compound	space group	functional	volume per atom [Å³ per atom]
Zr4FeCu3	P4/mmm	EAM (force field)	16.1